crystal, symmetry, system, functional, remark, result
Cs3KRb2S6, No. 44, -, DFT (r2SCAN), -, shear modulus (Hill average) 4.10 GPa; Young's modulus (Hill average) 11.20 GPa; energy of mixing from CsRbS2 and CsKS2 in the Imm2 structure -0.155 meV/atom; Poisson's ratio (Hill average) 0.366; longitudinal speed of sound in a polycrystal 2.646 km/s; transverse speed of sound in a polycrystal 1.215 km/s
RuPd2NiGe2, P42/nmc, "(001) surface, 6.4 Å film", DFT (r2SCAN), -, mean distance to the nearest neighbour 2.535 Å; distance between the film's outermost nuclei 4.213 Å; shortest distance between two atoms 2.476 Å
NbPd5, C2/m, "Pt substituting for Pd (site 2 of 3), 5% Pt", DFT (r2SCAN), -, density of states within about 0.4 eV of the Fermi level 0.739 states/eV per atom
GeO6Pd2, No. 12, "two-dimensional structure, 2 layers", r2SCAN+D3(BJ), -, electron affinity 6.49 eV
ordered Ga0.4Al0.6As0.6Sb0.4, No. 44, "(100) slab, 8.3 Å film", optB86b-vdW, doubtful: it includes the strain energy of another functional's geometry, surface energy 0.75 J/m2
Al2As3B, -, "(010) surface slab, about 11 Å thick (on the ordered crystal's own axes), with P for the outermost As", PBEsol+D3, -, electron affinity 4.12 eV
Ag2AsCuS4, No. 82, "point defect Pb_Ag (site 1 of 2), 1 in 8", optB88-vdW, doubtful: it includes the strain energy of another functional's geometry, substitution energy 0.07 eV
Ca4Mg, I4/m, "(110) surface, 13.6 Å film", MEAM (force field), -, surface energy 0.40 J/m2
chalcopyrite As2GeZn, -, "point defect W_Zn, 1 in 8", DFT (PBEsol), -, substitution energy 2.99 eV
Bi4Sc5Sn, No. 87, "(110) slab, 19.8 Å film", BEEF-vdW, -, density of states within about 0.2 eV of the Fermi level 0.395 states/eV per atom
Cu2GeO4, No. 15, "point defect Sn_Ge, 1 in 4", DFT (PBEsol), doubtful: it relaxed to a cell whose proportions differ from the given one's by over 8%, substitution energy 0.70 eV
Ge6Se5Te, No. 8, -, rev-vdW-DF2, -, volume 24.9 Å³/atom
La2P3Pd4, No. 119, "(100) slab, 6.2 Å film", mBEEF, -, work function 4.02 eV
Cr2GaN, No. 160, -, DFT (PBEsol), -, lowest optical phonon at the zone centre (negative if imaginary) 110.2 cm⁻¹
ordered W0.25Mo0.75S1.5Te0.5, No. 156, "point defect Fe_Mo (site 1 of 3), 1 in 9", DFT (r2SCAN), -, net spin moment of the cell 2 μB; largest spin moment on one atom 1.812 μB
MoSi2-type AlAu2, -, "point defect Pt_Al, 1 in 9", BLYP, -, density of states within about 0.4 eV of the Fermi level 0.285 states/eV per atom